Compound, Space group, System, Theory, Remark, Result
HfTaO4, R-3m, -, GGA-PBE, -, unit-cell edge length a 3.548 Å; unit-cell edge length c 17.64 Å; theoretical density 10.97 g cm⁻³; average nearest-neighbor distance ⟨dNN⟩ 2.178 Å; minimum Ta–neighbor distance d_min 2.173 Å
Tl₂ClBr, P4mm, with the lattice vectors of Cs₂ClBr, AM05, doubtful, hole conductivity effective mass (directional harmonic mean) 2.196 m_0